DFT results

formula  space group  system  method  shortest Li–O bond length, q = 0 [Å]  Li off-site displacement, q = 0 [Å]  shortest Li–O bond length, q = -3 [Å]  Li off-site displacement, q = -3 [Å]
Pb2ZrTiO6  R3m  Li on Zr's site  DD-RSH-CAM  1.89  0.49  1.97  0.09